First-principles data

## a 4-atom Co cluster on TiN(111), with a full layer of O in the places of the next N, and H on one O in three
r²SCAN+rVV10 results
remark: an idealized termination; this method missed its lab check; reactions weren't searched for, so a lower one may exist
relative energy of the surface-bond-cleaving geometry versus the lowest-lying intact geometry: -2.55 eV